Calculated properties

Calculations on an O atom (bonded to 2 In and 1 Zn at 1.89 to 2.12 Å) in amorphous form of InGaZnO4 (defect-free, quenched sample 6) with DFT-r2SCAN (remark: such values missed their lab check; a learned potential made the glass) yield a ¹⁷O quadrupolar coupling constant C_Q of -4.02 MHz and an electric field gradient asymmetry parameter of 0.85.